Simulation summary

formula & space group & functional & total magnetic moment per atom [μ_B/atom] \\
\hline
Al2Ca3N4 & P212121 & r2SCAN & 0.00 \\
MoRb2F8 & Pnma & r2SCAN+rVV10 & 0.00 \\